DFT results

| crystal | case | functional | remark | result |
|---|---|---|---|---|
| H-terminated Si(110) (one H per surface Si atom) | etch step (*Si)(*SiH)2SiH + H2O(g) + H2O(g) → (*Si)(*SiH)SiH(OH) + *SiH2 + H2O(g) (H2O breaking the Si-Si chain bond, with a second H2O as the proton's relay), 1.25 nm² cell | rev-vdW-DF2//r2SCAN+rVV10 | r2SCAN+rVV10 missed its lab check on barriers; a lower path may exist | E$_a$ (from the adsorbed state) 1.87 eV; relative TS energy (separated reactants = 0) 1.38 eV; E(TS) − E(adsorbed products) 1.44 eV |
| a-SiO$_2$ with 4.1 OH/nm² | reaction O-H* + O-SiH2(NHtBu)* → (O)2SiH2* + tBuNH2 (later ligand exchange; following O-H* + SiH2(NHtBu)2 → O-SiH2(NHtBu)* + tBuNH2; the grafted Si is bonded to one O of the surface), 1.45 nm² cell | HSE06-D3(BJ)//r2SCAN+rVV10 | r2SCAN+rVV10 missed its lab check on barriers; may be largely strain; one patch of a glass that a learned potential made | activation energy from the start of the reaction path 0.51 eV; reverse activation barrier measured from the adsorbed final state 0.38 eV; ΔE‡_overall, largest rise from any state to a subsequent one, desorption step included 0.92 eV |